Computed values

HSE06 predicts that a P vacancy near the interface of Al2O3 on InP(001) with In surface termination (InP side of interface 1 (upper cation-terminated (001) face, against Al2O3), 2.0 Å deep, coordinated by 4 In) (remark: one site in one model) has a total spin magnetic moment (q = +2) of 1 Bohr magnetons, a shortest distance between In atoms on opposite sides of the vacancy, charge state +2 of 4.37 angstrom and a highest Hirshfeld atomic spin density, on In, q = +2 of 0.45 Bohr magnetons.
r2SCAN-D4//rev-vdW-DF2 predicts that the sublimation In2(C12H26N2O2)2(Me)2(s) → In2(C12H26N2O2)2(Me)2(g) (C12H26N2O2 has SMILES CN(C)CCN(CC(C)(C)[O-])CC(C)(C)[O-]) (molecular solid, P21/c, 2 f.u. per primitive cell, assumed isostructural with the aluminum analogue) (remark: the same calculation in rev-vdW-DF2 missed its lab check on differences between like compounds) has an energy of sublimation in the static-lattice approximation of 159.3 kJ/mol, an approximate solid-to-gas enthalpy change at 298 K (static energy change − 2RT) of 154.3 kJ/mol and a D4 term of the sublimation energy excluding zero-point and thermal effects of 109.9 kJ/mol.
r2SCAN with a full core hole gives an O atom (of a hydroxyl; neighbours In at 2.15 Å (which has 6 O), In at 2.16 Å (5 O); H at 1.005 Å; 1.01 Å from the defect) at interstitial H (charge +1; as a hydroxyl; nearest metals Zn at 2.2 Å, In at 2.5 Å, In at 2.7 Å, Zn at 2.8 Å and Zn at 2.9 Å) in a-In-Zn-O (cation ratio In:Zn = 1:2) (spectrum broadened by 1 eV, photon energies calibrated using the experimental ZnO peak) (remark: not checked against measurements; a learned potential made the glass) an O K-edge absorption intensity at the top of peak 1 of 3 (as a cross section) of 0.72 Mb, a peak absorption cross section at the oxygen K edge (2nd peak out of 3) of 1.40 Mb and an O K-edge absorption cross section at the 3rd of 3 peaks of 0.36 Mb.
HSE06 gives P on Si's site near the interface of Si4O5N2 on Si(001) (1.6 Å into the amorphous Si4O5N2 from interface 2, at a site bonded to 1 N + 3 O) (remark: one site in one model; one charge is only metastable; includes a wider rearrangement of the stack; this method missed its lab check) a +1/-1 trap level above the valence band edge of amorphous Si4O5N2 of 3.69 eV, a conduction band minimum of amorphous Si4O5N2 minus the (+1/-1) charge transition level of 2.31 eV, a 0/-1 CTL with respect to the VBM of Si of 1.38 eV, a CTL (0/-1) depth below the Si CBM of -0.25 eV, a 0/-1 trap level above the valence band edge of amorphous Si4O5N2 of 3.64 eV and a conduction band minimum of amorphous Si4O5N2 minus the (0/-1) charge transition level of 2.36 eV.
r2SCAN ΔSCF gives a Ga atom (with a share of the trapped electrons; neighbours O at 1.89, 1.89 and 1.91 Å; nearest metal Ga at 2.38 Å; 1.74 Å from the defect) at an O vacancy holding one H (charge -1; as H on metal; the missing O was bonded to 2 Ga and 1 Zn; nearest metals Ga at 1.5 Å, Ga at 1.7 Å, Zn at 2.3 Å, Ga at 3.2 Å and Ga at 3.3 Å) in non-crystalline In–Ga–Zn oxide with [In]:[Ga]:[Zn] = 1:3:2 (remark: not checked against measurements; a learned potential made the glass; metals trap two of the electrons, and in HSE06 such forms are almost never as stable as charge +1; without the cell's charged background, about 0.2 eV higher per unit of positive charge) an EB(Ga 2p) − ⟨EB(Ga 2p, defect-free film)⟩ of -0.45 eV.
rev-vdW-DF2 predicts that the reaction HI* → H* + I* on Ru/Si-terminated CsCl-type RuSi(110) precovered with 5.1 I per nm² (0.97 nm² cell) (remark: this method missed its lab check on clean surfaces' barriers; the layer rearranges into a higher form than its reference, and a lower one may exist) has an Ea of the reverse step, with the products adsorbed apart as the reference of 0.52 eV.
r2SCAN molecular dynamics predicts that a struck Ga lattice atom in gallium(III) nitride (space group P6_3mc) (wurtzite, coordinated by 4 N, 192-atom supercell at 0 K, recoil direction about 3° from [10-10] and 59° from the direction to a bonded neighbor, impact parameter 0.6 Å with the N atom 3.7 Å ahead, single trajectory at a recoil energy of 51.4 eV) has a distance between the recoiling atom and its original site 651.57 fs into the recoil of 3.84 angstrom.
a mean-field microkinetic model on r2SCAN+rVV10//rev-vdW-DF2 (worse than guessing on published processes) gives thermal ALD of CuAl2 on Al/Cu-terminated θ-CuAl2(101) from Cu(dmap)2, then Al(CH3)3, then H2 (doses: 10 Pa for 2 s then 100 Pa for 10 s then 100 Pa for 10 s, with 5 s purges, dmap: 1-dimethylamino-2-propoxide) (remark: this model missed its lab check; the precursor already loosens a ligand as it lands; the model has no sink for the precursor's carbon, so any that stays limits growth; saturation is unsure, as dense layers rebuild the surface; no growth of CuAl2, with solid C favoured; that may be false, as this functional puts deposition too far uphill; not yet steady) a net areal density of Al atoms added per cycle at 100 °C of 0.00 atoms/nm² and a net areal density of Cu atoms added per cycle at 100 °C of 0.14 atoms/nm².
optB86b-vdW on r2SCAN geometries predicts that vacancy-mediated migration of rhenium in titanium diboride (space group P6/mmm) (substitutional on the Ti site, paired with V_Ti) (remark: not checked against measurements; activation energies built on it missed their lab check) has a migration energy in the (001) plane of 6.92 eV, an upper bound on the 3D migration barrier of 8.96 eV and a highest saddle-point energy for solute jumps, relative to the most stable solute–vacancy pair of 6.92 eV.
rev-vdW-DF2//r2SCAN+rVV10 predicts that the reaction N(surface) + 3/2 F2(g) → 3 F(surface) + 1/2 N2(g) on initially clean (100) surface of cubic TaN after 5.2 N per nm² were each replaced by 3 F (0.77 nm² surface cell) (remark: not checked against measurements; a rebuilt layer, which a real surface needn't reach; r2SCAN+rVV10's magnetism here may be an artefact; the slab may be too thin; the starting surface has a lower form) has a mean differential reaction energy over the range from zero to this coverage of -10.63 eV.
HSE06 predicts that Sb on In's site in zinc-blende InP (space group F-43m) (in its lowest form at each charge) has a one third of the trace of the isotropic elastic dipole tensor, Tr(P)/3, in the +2 charge state with the Fermi energy at the valence-band edge (positive if the defect expands the lattice) of 2.5 eV.
LAK on r2SCAN geometries gives anatase TiO2 (I41/amd) with Si on 6.25% of the Ti sites (1.8×10²¹ cm⁻³) (periodic array of neutral dopants, at the undoped r2SCAN lattice, no spin-orbit coupling) (remark: not checked against measurements) an EV(doped) − EV(undoped) with the host cores aligned of 0.067 eV, a fraction of spectral weight preserved at the valence band edge of 96 %, a silicon character of the valence band edge of 0.0 %, an EC(doped) − EC(undoped) with the host cores aligned of 0.070 eV, a remaining spectral weight at the bottom of the conduction band of 93 % and a projection of the CBM state onto Si of 0.1 %.